P on Si's site next to a vacancy of Si in 3C-SiC (F-43m) (3C polytype, charge 0, spin 3/2, about Cs symmetry, nucleus: Si with 4 C at 1.84 to 1.90 Å, 1.84 Å from the atom with the most spin) was studied in HSE06 hybrid DFT (remark: the isotropic part lacks core polarization), where its isotropic ²⁹Si hyperfine coupling a equals 9.96 MHz and its axial ²⁹Si hyperfine coupling b (A∥ = a + 2b) equals -0.18 MHz.

A N interstitial defect neighboring substitutional S in elemental silicon (charge 0, spin 1/2, about Cs symmetry, nucleus: Si with 1 S at 2.30 Å and 3 Si at 2.34 to 2.35 Å, 3.9 Å from the atom with the most spin) was studied in HSE06 hybrid DFT (remark: the cell is far too small for this state; the isotropic part lacks core polarization), where its isotropic ²⁹Si hyperfine coupling a equals -21.1 MHz and its axial ²⁹Si hyperfine coupling b (A∥ = a + 2b) equals -6.75 MHz.

A Sn-for-Hf substitution in hafnium orthosilicate (I4_1/amd, no. 141) (charge -1, spin 1/2, about D2d symmetry, nucleus: Si with 4 O at 1.61 to 1.63 Å, 3.65 Å from the atom with the most spin, mean of 4 alike) was studied in PBEsol on HSE06 geometries (remark: this charge is never the stable one; the isotropic part lacks core polarization), where its isotropic ²⁹Si hyperfine coupling a equals -17.8 MHz and its axial ²⁹Si hyperfine coupling b (A∥ = a + 2b) equals -1.39 MHz.

As on Si's site next to Zr on Si's site in α-quartz SiO2 (P3221) (charge 0, spin 1/2, about C1 symmetry, nucleus: Si with 4 O at 1.61 to 1.63 Å, 3.11 Å from the atom with the most spin) was studied in DD-PBE0 on HSE06 geometries (remark: this charge is never the stable one; the isotropic part lacks core polarization), where its isotropic ²⁹Si hyperfine coupling a equals -15.1 MHz and its axial ²⁹Si hyperfine coupling b (A∥ = a + 2b) equals -2.77 MHz.